{"formula": "rutile TiO₂ with 2 Al_Ti and 1 V_O per 8-f.u. cell", "case": "lowest arrangement found, (100) film at -2% biaxial strain, space group P1, the ideal rutile cell's axes, single domain at 0 K and fixed strain", "xc": "GGA-PBEsol", "remark": "the same calculation in r2SCAN+rVV10 missed its lab check; undoped rutile TiO2 comes out much too soft", "permittivity between fields of ±1 MV/cm (normal to the film)": 30.8, "polarization induced by 1 MV/cm (normal to the film, in the stiffer sense) [μC/cm²]": 2.56, "energy density stored at 1 MV/cm (normal to the film, in the stiffer sense) [J/cm³]": 1.26}